At the DD-r2SCAN level, Sn on Si's site next to a vacancy of O in α-quartz SiO2 [P3221] (net spin 0 μB at charge +2 and 1 μB at charge +1) (remark: it has rearranged away from the named sites; one charge is never the lowest (negative U); an unsure charge correction; the carrier changes its orbital on the way; one vibration describes it poorly; such barriers missed their lab check, and real ones can be far lower) shows a classical capture barrier from the configuration-coordinate curves (hole capture at charge +1) of 0.65 eV and a Marcus capture barrier (hole capture at charge +1) of 0.06 eV.

At the r2SCAN meta-GGA level, the Pt_Ge defect in germanium (μ_tot(q = +1) = 1 μB, μ_tot(q = 0) = 0 μB) (remark: the spin is unsure; such barriers missed their lab check, and real ones can be far lower) shows a classical capture barrier from the configuration-coordinate curves (hole capture at charge 0) of 0.01 eV.

At the HISS level, the Va_Si-Va_C associate in 4H-carborundum [P6₃mc, No. 186] (at the hexagonal Si site and the quasi-cubic C site, total magnetic moment 2 μB (charge 0) and 1 μB (charge -1), metastable state of charge -1) (remark: the spin is unsure; from an extrapolated curve; such barriers missed their lab check, and real ones can be far lower) shows a classical capture barrier from the configuration-coordinate curves (electron capture at charge 0) of 0.31 eV.

At the r2SCAN meta-GGA level, Ga on Zn's site next to a vacancy of O in InGaZnO4 [P2/m] (with its cations ordered, on the O site with 3 In + 1 Zn neighbours at a mean 2.12 Å, net spin 0 μB at charge +3 and 1 μB at charge +2) (remark: one charge is never the lowest (negative U); the pair isn't bound at some charges; from an extrapolated curve; such barriers missed their lab check, and real ones can be far lower) shows a classical capture barrier from the configuration-coordinate curves (electron capture at charge +3) of 0.03 eV, a Marcus capture barrier (electron capture at charge +3) of 0.04 eV and a Marcus capture barrier (hole capture at charge +2) of 0.13 eV.

At the HISS level, O on N's site in beta-Si3N4 [P63/m] (on the N site with 3 Si neighbours at a mean 1.73 Å, net spin 0 μB at charge +1 and 1 μB at charge 0) (remark: one charge is never the lowest (negative U); one vibration describes it poorly; such barriers missed their lab check, and real ones can be far lower) shows a classical capture barrier from the configuration-coordinate curves (hole capture at charge 0) of 1.14 eV.

According to DD-r2SCAN, the Hᵢ-Fᵢ associate in baddeleyite-type hafnium dioxide (total magnetic moment 1 μB for q = -1 and 0 μB for q = -2, metastable configuration at q = -1) (remark: one charge is never the lowest (negative U); the pair isn't bound at some charges; such barriers missed their lab check, and real ones can be far lower) has a classical capture barrier from the configuration-coordinate curves (electron capture at charge -1) of 0.16 eV and a Marcus capture barrier (electron capture at charge -1) of 0.23 eV.

According to HSE06 hybrid DFT, the W_Ga defect in beta-gallia [C2/m, No. 12] (Ga site, CN = 6 (O), d_avg = 2.00 Å, M = 1 μB (q = +2), 2 μB (q = +1)) (remark: the carrier changes its orbital on the way; from an extrapolated curve; such barriers missed their lab check, and real ones can be far lower) has a classical capture barrier from the configuration-coordinate curves (electron capture at charge +2) of 0.01 eV.

According to r2SCAN meta-GGA, vanadium (V, which isn't a vacancy) on In's site in bixbyite In2O3 [Ia-3] (on the In site with 6 O neighbours at a mean 2.19 Å, net spin 1 μB at charge +1 and 2 μB at charge 0) (remark: one charge would lose its carrier to a band; the host also self-traps holes; from an extrapolated curve; such barriers missed their lab check, and real ones can be far lower) has a classical capture barrier from the configuration-coordinate curves (hole capture at charge 0) of 0.35 eV and a Marcus capture barrier (hole capture at charge 0) of 0.39 eV.